Computed values

1. LuHgF5 (C2/c, monoclinic): PBE0, of the electrons alone, at long wavelengths double refraction 0.047, RI 1.484
2. MgPb2Bi2 (P-3m1, trigonal): DFT (r2SCAN) rigidity modulus 8 GPa, elastic modulus (E) 23 GPa
3. Hf5Si3B (P63/mcm), (11-20) surface: DFT-PBEsol E_surf 2.29 J m-2
4. NaVMoO6 (P1, triclinic): r2SCAN+rVV10 formation energy from the elements -2.29 eV atom⁻¹
5. Os2IrB6 (Cmcm, orthorhombic): DFT (r2SCAN) formation energy from the elements -0.14 eV atom⁻¹
6. GeOS (I212121): r2SCANh magnetic moment per atom 0.00 μ_B/atom
7. Mg3W2Mo3N10(111) slab (Cmcm, orthorhombic): DFT (r2SCAN) E_surf 1.69 J m-2
8. ZnAl2SnN4 (Pc), (010) surface: DFT (r2SCAN) E_surf 1.69 J m-2
9. ScAsS3 (R-3): vdW-DF-cx crystallographic density D_x 3.43 g/cm^3, energy above the convex hull of competing phases 101 meV per atom
10. beta-Si3N4, temperature: 300: DFT (r2SCAN) lattice thermal conductivity along [001] at 300 K obtained by solving the BTE with r2SCAN force constants 318.51 W/m·K [expt.: thermal conductivity 180 W/(m K) (β, along c, from thermal diffusivity)]
11. KSr3Ta4O12 (P-6m2, hexagonal): DFT (r2SCAN) formation energy from the elements -2.96 eV atom⁻¹
12. Sc3Pd7Au2 (P4/mmm, tetragonal): r2SCAN+rVV10 formation energy from the elements -0.89 eV atom⁻¹
13. TlYTe4(001) slab (I4/mcm, tetragonal): r2SCAN+rVV10 (remark: may be polar) E_surf 0.44 J m-2
14. C10H8B2F2 (P-1): r2SCAN+D4 rigidity modulus 5 GPa, elastic modulus (E) 13 GPa
15. Y2Ru3Ge (R-3m, rhombohedral): DFT (r2SCAN) cell volume per atom 17.8 Å³ per atom
16. GdInWO6 (Pna21, orthorhombic): DFT (r2SCAN) crystallographic density D_x 8.04 g/cm^3, energy above the convex hull of competing phases 1 meV per atom, atomisation energy per atom 6.16 eV atom⁻¹